Computed values

| compound | symmetry | system | functional | result | observed |
|---|---|---|---|---|---|
| Co4Ni3 | R3, rhombohedral | - | r2SCAN+rVV10 | V/N 10.5 Å3/atom | - |
| Hf2TcAl | P4/mmm, tetragonal | - | r²SCAN | computed band-gap energy 0.00 eV | - |
| Os2NbGa | Fm-3m, cubic | (111) facet | r²SCAN | surface energy per unit area 3.24 J/m2 | - |
| LaMn3Cr4O12 | Im-3 | - | r²SCAN | ΔHf -2.52 eV per atom | - |
| CsCuTe3 | C2/c | - | HSE06 | net magnetization 0.00 μB per atom | - |
| Mg2Cd3Se5 | I-4m2, tetragonal | - | r²SCAN | ε_elec from r2SCAN 5.41 | - |
| Hf3Ni3Sb4 | I-43d, cubic | - | HSE06 | V/N 18.4 Å3/atom | - |
| AgMg2GaSe4 | Pmn21 | temperature: 900, bands: hse06, carriers: holes, doping: 19 | strained cells' levels (r2SCAN, without spin-orbit coupling) | DP constant for holes 1.4 eV | - |
| Sc2CoGa8 | P4/mmm, tetragonal | - | r²SCAN | rigidity modulus 56 GPa; Young's modulus (Y) 140 GPa | - |
| BeZnGe2Sb4 | I-42m, tetragonal | - | HSE06 | calculated density 5.48 g cm⁻³; ΔE vs. competing phases 29 meV per atom | - |
| alpha-quartz-type gallium arsenate | - | - | r2SCANh | ΔHf -1.67 eV per atom | formation enthalpy -240.6 kcal/mol (298 K) |
| 2H-tungsten diselenide | - | - | r2SCAN+D4 | rigidity modulus 36 GPa; Young's modulus (Y) 86 GPa | WSe2 (P63/mmc): Young's modulus 258.6 GPa (monolayer) |